Calculated properties

rhombohedral GaIn₂N₃ (space group R3, no. 146), neutral Ga vacancy (site 2 of 2), supercell size: 24 atoms
functional: DFT-PBEsol
remark: doubtful: the moment doesn't fit the electron count, so bands are partly filled on this k-mesh
total magnetization of the cell: 2.75 μB
maximum atom-resolved spin moment: 0.556 μB

TiNbMo6 (space group Amm2), neutral Ti-on-Nb antisite, 32-atom cell
functional: HISS
density of states within about 0.4 eV of the Fermi energy: 0.581 states/eV per atom

trigonal Nb₈CN₃ (space group P3̄m1, no. 164), neutral C vacancy, supercell size: 48 atoms
functional: HSE12s
density of states within about 0.4 eV of the Fermi energy: 0.412 states/eV per atom

rhombohedral MnPbNa₂Cl₆ (space group R3, no. 146)
functional: PBEsol+DMFT
largest long-lived d-shell local moment in the paramagnetic state: 4.871 μB
max. instantaneous d moment: 4.884 μB

defect chalcopyrite Ga₂ZnSe₄, Ag atom occupying a Zn lattice site, 1 out of 5
functional: PET-MAD-S 1.6 (machine-learned potential)
energy of substitution: 1.68 eV

rhombohedral Bi₂S₂Se (space group R3̄m, no. 166), sheet, 1 monolayer
functional: r²SCAN+D3(BJ)
calculated minimum direct energy gap: 1.876 eV

rhombohedral LiF₂H (space group R3̄m, no. 166), neutral H vacancy, 32-atom host supercell, chemical potentials taken from the elemental phases
functional: DFT (LDA)
remark: doubtful: it includes the strain energy of another functional's geometry
E_form: 4.53 eV

hexagonal Ni₃Ti₇ (space group P6₃mc, no. 186), (101̄0) face, 13.5 Å slab
functional: r²SCAN+rVV10
surface energy: 2.29 J m-2

BSe, neutral Se vacancy in a sheet, 36-atom cell
functional: DFT-HSE06
calculated largest spacing between adjacent energy levels near the Fermi level: 1.044 eV
calculated gap between the highest occupied and lowest unoccupied levels: 0.975 eV

hexagonal Ga₆Cu₃La₂ (space group P6̄2m, no. 189), (101̄0) face, 13.1 Å slab
functional: HISS
calculated bandgap energy: 0.00 eV

LiCaUF8 (space group I-4), neutral He interstitial, 33-atom cell
functional: N12
total magnetization of the cell: 3 μB
maximum atom-resolved spin moment: 1.017 μB

trigonal NbTa₄Ti₃C₄ (space group P3m1, no. 156)
functional: mBEEF
remark: doubtful: it includes the strain energy of another functional's geometry
E_form: -0.62 eV/atom

cubic Cu₂ScMg (space group Fm3̄m, no. 225), (110) face, 8.9 Å slab
functional: DFT-PBEsol
surface energy: 1.34 J m-2

tetragonal InAu₅Y₄ (space group P4/mmm, no. 123)
functional: DFT-PBEsol
density of states within about 0.2 eV of the Fermi energy: 0.600 states/eV per atom

monoclinic Ge₃S₂I₂ (space group C2/m, no. 12), sheet, 1 monolayer
functional: DFT (LDA)
E_vac − E_CBM: 4.36 eV

orthorhombic CuNiYLa (space group Amm2, no. 38), (010) face, 3.8 Å slab
functional: DFT-r2SCAN
density of states within about 0.2 eV of the Fermi energy: 0.929 states/eV per atom